Simulation summary

* GaS [R-3m], Fe_S, 1 in every 26 substituted: rVV10 substitution energy E_sub 4.09 eV
* Pt8Al2Si [P-1], Cu_Pt (10-fold site), 1 in every 24 substituted: PBEsol substitution energy E_sub 0.25 eV
* CaV2O5 [Pmmn], Fe_V, 1 in every 8 substituted: r²SCAN+rVV10 (remark: not the ground state; doubtful: it includes the strain energy of another functional's geometry) substitution energy E_sub 3.36 eV
* Y2Cr2C3 [C2/m], B substituting for C (3-fold site), 1 in 12: OFR2 (remark: doubtful: it includes the strain energy of another functional's geometry) substitution energy E_sub 0.41 eV
* Cu5ZnO8 [I-4m2], Ni substituting for Cu (4-fold site), 1 in 10: r2SCAN (remark: doubtful: it includes the strain energy of another functional's geometry) substitution energy E_sub -0.69 eV
* Ti5Ge2Bi [Fmmm], Zn_Ge, 1 in every 8 substituted: r²SCAN+SOC (remark: doubtful: it includes the strain energy of another functional's geometry) substitution energy E_sub 1.62 eV
* monoclinic As2Se3, Bi_Se (site 2 of 3), 1 in every 24 substituted: LDA (remark: doubtful: it includes the strain energy of another functional's geometry) substitution energy E_sub 1.16 eV
* K2FeC4O4 [Fddd], Re_Fe, 1 in every 4 substituted: r²SCAN+rVV10 substitution energy E_sub 1.48 eV
* wurtzite-kesterite Ag2ZnSiS4, As_S (site 2 of 4), 1 in every 16 substituted: HSE06 (remark: doubtful: it includes the strain energy of another functional's geometry) substitution energy E_sub 2.04 eV
* CuCoGaO4 [Imma], Ge_Co, 1 in every 4 substituted: WC (remark: not the ground state; doubtful: it includes the strain energy of another functional's geometry) substitution energy E_sub -1.74 eV
* Ca3LaTi4O12 [Pm], S substituting for O (site 4 of 8), 1 in 24: r²SCAN+D3(BJ)-ATM substitution energy E_sub 4.50 eV
* InAlP2 [Aem2], Pb substituting for In (site 1 of 2), 1 in 8: r²SCAN+rVV10+SOC substitution energy E_sub 1.83 eV
* SrAg6As2 [P4/mmm], In_Ag (site 1 of 3), 1 in every 24 substituted: optB86b-vdW (remark: doubtful: it includes the strain energy of another functional's geometry) substitution energy E_sub -0.34 eV
* Nb4O5 [P42/nmc], C substituting for O (site 2 of 2), 1 in 20: HSE06 (remark: doubtful: it includes the strain energy of another functional's geometry) substitution energy E_sub 5.69 eV
* La5Ni2Al [Fmmm], Cu_Ni, 1 in every 8 substituted: r2SCAN substitution energy E_sub 0.19 eV
* orthorhombic SiS2, Ir_Si, 1 in every 16 substituted: LDA (remark: doubtful: it includes the strain energy of another functional's geometry) substitution energy E_sub 3.47 eV
* Ag2HgSiS4 [Pmn2_1], Au_Hg, 1 in every 4 substituted: PBEsol substitution energy E_sub 1.05 eV
* Ag2MnSnS4 [I-42m], Pb substituting for Ag, 1 in 8: N12 (remark: doubtful: it includes the strain energy of another functional's geometry) substitution energy E_sub 0.21 eV
* InGa3Al2As6 [P1], Hg_In, 1 in every 4 substituted: HSE06 (remark: doubtful) substitution energy E_sub 1.63 eV
* InGaSSe [C2/m], Al_Ga, 1 in every 6 substituted: PET-OMat-S (machine-learned potential) (remark: doubtful: it includes the strain energy of another functional's geometry) substitution energy E_sub -0.57 eV
* B2 IrAl [Pm-3m], Mo_Al, 1 in every 16 substituted: r2SCAN substitution energy E_sub 3.75 eV
* Hf3Zr3CN3 [Cm], V substituting for Hf (next to 3 N), 1 in 9: r2SCAN substitution energy E_sub 1.27 eV
* Pd13Te3 [Fd-3m], S substituting for Te (site 2 of 2), 1 in 6: r²SCAN+SOC (remark: doubtful: it includes the strain energy of another functional's geometry) substitution energy E_sub 0.76 eV
* Ru4RhAl5 [P4/mmm], Au_Ru (site 1 of 2), 1 in every 16 substituted: PBEsol substitution energy E_sub -0.08 eV